compound; symmetry; system; functional; remark; result
alpha-Al2O3; -; Li_Al; DFT-HSE06; -; "charge-state transition level (0/-) referenced to the VBM 1.19 eV; charge-state transition level (0/-) under the CBM 6.91 eV; charge-state transition level (-/2-) referenced to the VBM 1.46 eV; charge-state transition level (-/2-) under the CBM 6.64 eV"
As4BeGe2Zn; I-42m; H_i; r2SCAN with HSE06 band edges; -; "charge-state transition level (+/0) referenced to the VBM 0.45 eV; charge-state transition level (+/0) under the CBM 0.01 eV"
BiPS4; Ibca; S on Bi's site, site 8e at 0 0.25 0.11; r2SCAN+rVV10 with HSE06 band edges; further charges may be stable; "charge-state transition level (+/-) referenced to the VBM 0.66 eV; charge-state transition level (+/-) under the CBM 1.62 eV"
K2Zn(H2P2O7)2·2H2O; P-1; Mn_Zn; DD-RSH-CAM; -; "charge-state transition level (3+/2+) referenced to the VBM 0.99 eV; charge-state transition level (3+/2+) under the CBM 9.40 eV; charge-state transition level (2+/+) referenced to the VBM 1.53 eV; charge-state transition level (2+/+) under the CBM 8.86 eV; charge-state transition level (+/0) referenced to the VBM 3.95 eV; charge-state transition level (+/0) under the CBM 6.44 eV"
CaYCuTeSe2; Cmcm; Mg on Cu's site; DFT-HSE06; -; "charge-state transition level (+/0) referenced to the VBM 1.42 eV; charge-state transition level (+/0) under the CBM 0.04 eV"
Na3NdSc2Te6; C2/m; N_Te, Wyckoff position 8j (0.25, 0.18, 0.27); r2SCAN+rVV10 with HSE06 band edges; 4f levels left out; "charge-state transition level (0/-) referenced to the VBM 0.02 eV; charge-state transition level (0/-) under the CBM 1.49 eV"
Cd5OS4; I-4m2; F_O; DD-RSH-CAM; -; "charge-state transition level (+/0) referenced to the VBM 2.25 eV; charge-state transition level (+/0) under the CBM 0.02 eV"
AsInTeZn; R3m; V_Te; DFT-HSE06; further charges may be stable; "charge-state transition level (2+/0) referenced to the VBM 0.76 eV; charge-state transition level (2+/0) under the CBM 0.26 eV"